Calculated properties

Compound  Space group  Functional  Result
TaW₂Fe₉  R3̄m  r²SCAN  mean Bader atomic volume of tantalum 15.7 Å³; mean Bader atomic volume of tungsten 16.6 Å³; mean Bader atomic volume of iron 11.7 Å³
CsLiZnS2  I-4m2  r²SCAN  mean Bader atomic volume of cesium 35.0 Å³; mean Bader atomic volume of lithium 3.3 Å³; mean Bader atomic volume of zinc 13.8 Å³; mean Bader atomic volume of sulfur 31.9 Å³
Nb₂VRu₅B₂  P4/mbm  r²SCAN  mean Bader atomic volume of niobium 12.7 Å³; mean Bader atomic volume of vanadium 9.2 Å³; mean Bader atomic volume of ruthenium 15.7 Å³; mean Bader atomic volume of boron 7.2 Å³
chalcopyrite copper iron disulfide  -  r²SCAN  mean Bader atomic volume of copper 13.2 Å³; mean Bader atomic volume of iron 11.9 Å³; mean Bader atomic volume of sulfur 23.5 Å³
Y2Ru5ZnB2  P4/mbm  r²SCAN  mean Bader atomic volume of yttrium 12.8 Å³; mean Bader atomic volume of ruthenium 17.1 Å³; mean Bader atomic volume of zinc 13.0 Å³; mean Bader atomic volume of boron 8.2 Å³
monoclinic iron monogermanide  -  r²SCAN  mean Bader atomic volume of iron 11.4 Å³; mean Bader atomic volume of germanium 16.9 Å³
GdOI  P4/nmm  r2SCAN+rVV10  mean Bader atomic volume of gadolinium 15.8 Å³; mean Bader atomic volume of oxygen 12.6 Å³; mean Bader atomic volume of iodine 43.7 Å³
Sc₂AsSe  P4/mmm  r²SCAN  mean Bader atomic volume of scandium 11.2 Å³; mean Bader atomic volume of arsenic 30.4 Å³; mean Bader atomic volume of selenium 28.6 Å³